Crystal, Space group, Case, Method, Remark, Result
CeHf3O8, P-1, -, HSE06 hybrid DFT, -, theoretical electronic band gap 4.1 eV
LiGe2N3, Cmc21, -, r²SCAN+rVV10, -, mass density 4.90 g/cc; formation energy with respect to competing phases -123 meV/atom; cohesive energy of the solid 4.53 eV atom⁻¹
C6H8N4S, C2/c, -, r²SCAN+rVV10, -, mass density 1.57 g/cc; formation energy with respect to competing phases 194 meV/atom; cohesive energy of the solid 4.62 eV atom⁻¹
Ti6GaSi, P-6m2, (20-21) slab, RPBE, "on the Ti3Si side of (20−21), next to Ti", dissociation barrier of adsorbed N2 (RPBE) 0.19 eV; RPBE dissociative adsorption energy of N2 (adjacent fragments) -6.14 eV